Computed values

the study of adsorption in HSE06+D4 (starting from r2SCAN+rVV10's structures) predicts that orthorhombic Nd₂NCl₃(100) [Pbcn] has an E_ads(H) from HSE06+D4 of 1.99 eV.

the study of adsorption in HSE06+D4 (starting from r2SCAN's structures) predicts that the (010) surface plane of orthorhombic GaAl₄Sb₅ (gallium aluminum antimonide) [Imm2] has an E_ads(H) from HSE06+D4 of 0.43 eV.

the study of adsorption in HSE06+D4 (starting from r2SCAN's structures) predicts that the (101̄0) surface plane of hexagonal LiCl (lithium chloride) [P6₃mc] has an E_ads(H) from HSE06+D4 of 2.22 eV.

the study of adsorption in HSE06+D4 (starting from r2SCAN's structures) gives the (201̄) surface plane of monoclinic CsCr₅S₈ (cesium chromium sulfide) [C2/m] an E_ads(H) from HSE06+D4 of 0.49 eV.

the study of adsorption in HSE06+D4 (starting from r2SCAN's structures) gives the (101̄) surface plane of monoclinic Zr₂S₃ (zirconium sulfide) [C2/m] an E_ads(H) from HSE06+D4 of 0.40 eV.

the study of adsorption in HSE06+D4 (starting from r2SCAN's structures) predicts that the (210) surface plane of orthorhombic NbCoB₂ (niobium cobalt boride) [Pnma] has an E_ads(H) from HSE06+D4 of -1.06 eV.

the study of adsorption in HSE06+D4 (starting from r2SCAN+rVV10's structures) predicts that the (010) surface plane of monoclinic CsAlSe₂ (cesium aluminum selenide) [C2/c] has an E_ads(H) from HSE06+D4 of 2.05 eV.

the study of adsorption in HSE06+D4 (starting from r2SCAN's structures) predicts that orthorhombic intermetallic SrPdIn(101) [Pnma] has an E_ads(H) from HSE06+D4 of -0.42 eV, an E_ads(S) from HSE06+D4 of -2.21 eV and a HSE06-D4 adsorption energy of H relative to that of S of 1.79 eV.

the study of adsorption in HSE06+D4 (starting from r2SCAN's structures) predicts that hexagonal intermetallic HfRuGa(101̄1) [P6̄2m] has an E_ads(H) from HSE06+D4 of -1.267 eV.

the study of adsorption in HSE06+D4 (starting from r2SCAN's structures) gives tetragonal intermetallic MgZr₂Cu(001) [P4/mmm] an E_ads(H) from HSE06+D4 of -1.01 eV, an E_ads(S) from HSE06+D4 of -4.41 eV and a HSE06-D4 adsorption energy of H relative to that of S of 3.40 eV.

the study of adsorption in HSE06+D4 (starting from r2SCAN's structures) gives the (101̄0) surface plane of hexagonal Zn₂InGaO₅ (zinc indium gallium oxide) [P6₃/mmc] (remark: at this coverage) an E_ads(H) from HSE06+D4 of 0.20 eV.

the study of adsorption in HSE06+D4 (starting from r2SCAN's structures) gives the (10-12) surface of Ho3P2Se [P-3m1] an E_ads(H) from HSE06+D4 of 0.19 eV.

the study of adsorption in HSE06+D4 (starting from r2SCAN's structures) predicts that the (001) surface plane of tetragonal ScHfSb (scandium hafnium antimonide) [I4/mmm] has an E_ads(H) from HSE06+D4 of -0.164 eV.

the study of adsorption in HSE06+D4 (starting from r2SCAN's structures) gives the (011̄2) surface plane of pyrophanite (manganese metatitanate) an E_ads(H) from HSE06+D4 of 0.25 eV.

the study of adsorption in HSE06+D4 (starting from r2SCAN+rVV10's structures) predicts that the (211) surface of YMoB4 [Pbam] has an E_ads(H) from HSE06+D4 of -1.63 eV.

the study of adsorption in HSE06+D4 (starting from r2SCAN+rVV10's structures) gives orthorhombic AlSbSe₃(010) [Cmc2₁] an E_ads(H) from HSE06+D4 of 1.60 eV.

the study of adsorption in HSE06+D4 (starting from r2SCAN's structures) predicts that tetragonal intermetallic TaMo₂(110) [I4/mmm] has an E_ads(H) from HSE06+D4 of -1.07 eV.

the study of adsorption in HSE06+D4 (starting from r2SCAN's structures) predicts that the (110) surface of Mg2ZnO3 [Cmc21] (remark: at this coverage) has an E_ads(H) from HSE06+D4 of 0.765 eV.

the study of adsorption in HSE06+D4 (starting from r2SCAN's structures) predicts that the (101̄0) surface plane of hexagonal HfReSi (hafnium rhenium silicide) [P6̄2m] has an E_ads(H) from HSE06+D4 of -1.364 eV.

the study of adsorption in HSE06+D4 (starting from r2SCAN's structures) predicts that the (001) surface of Y2Ru2Ga [Immm] has an E_ads(H) from HSE06+D4 of -0.77 eV.

the study of adsorption in HSE06+D4 (starting from r2SCAN's structures) predicts that the (0001) surface of NaHf3N4 [P63/mmc] has an E_ads(H) from HSE06+D4 of -0.27 eV.

the study of adsorption in HSE06+D4 (starting from r2SCAN's structures) predicts that MAX-phase GaZr₂C(101̄0) has an E_ads(H) from HSE06+D4 of -0.96 eV.

the study of adsorption in HSE06+D4 (starting from r2SCAN+rVV10's structures) gives monoclinic AuSbTe(100) [C2/m] an E_ads(H) from HSE06+D4 of 0.33 eV.

the study of adsorption in HSE06+D4 (starting from r2SCAN's structures) gives the (20-1) surface of NbAs2 [C2/m] an E_ads(H) from HSE06+D4 of -0.25 eV, an E_ads(S) from HSE06+D4 of -0.86 eV and a HSE06-D4 adsorption energy of H relative to that of S of 0.61 eV.

the study of adsorption in HSE06+D4 (starting from r2SCAN's structures) predicts that the (100) surface of Y2Mo4O15 [P21/c] has an E_ads(H) from HSE06+D4 of -0.20 eV.

the study of adsorption in HSE06+D4 (starting from r2SCAN+rVV10's structures) predicts that the (110) surface of Sr4Sb2O [I4mm] (remark: at this coverage) has an E_ads(H) from HSE06+D4 of 0.42 eV.

the study of adsorption in HSE06+D4 (starting from r2SCAN's structures) gives tetragonal intermetallic LaAg₂Bi₂(001) [P4/nmm] an E_ads(H) from HSE06+D4 of -0.17 eV, an E_ads(S) from HSE06+D4 of -0.68 eV and a HSE06-D4 adsorption energy of H relative to that of S of 0.51 eV.

the study of adsorption in HSE06+D4 (starting from r2SCAN's structures) gives the (101̄) surface plane of monoclinic Sn₅Te₆ (tin telluride) [C2/m] (slab: large) an E_ads(H) from HSE06+D4 of 0.03 eV.

the study of adsorption in HSE06+D4 (starting from r2SCAN's structures) gives orthorhombic intermetallic K₃Au₅Pb(101) [Imma] an E_ads(H) from HSE06+D4 of -0.54 eV.

the study of adsorption in HSE06+D4 (starting from r2SCAN's structures) predicts that tetragonal intermetallic Rh₂Be₂Zn(110) [I4/mmm] has an E_ads(H) from HSE06+D4 of -0.53 eV, an E_ads of CO (HSE06+D4) of -1.963 eV and a ΔΔE_ads(H − CO) with the D4-corrected HSE06 hybrid functional of 1.43 eV.

the study of adsorption in HSE06+D4 (starting from r2SCAN's structures) predicts that hexagonal intermetallic LaPd₂In(101̄3) [P6₃/mmc] has an E_ads(H) from HSE06+D4 of -0.67 eV, an E_ads(S) from HSE06+D4 of -2.83 eV and a HSE06-D4 adsorption energy of H relative to that of S of 2.16 eV.

the study of adsorption in HSE06+D4 (starting from r2SCAN's structures) predicts that the (121) surface plane of orthorhombic YMoO₃ (yttrium molybdenum oxide) [Pnma] has an E_ads(H) from HSE06+D4 of -1.28 eV.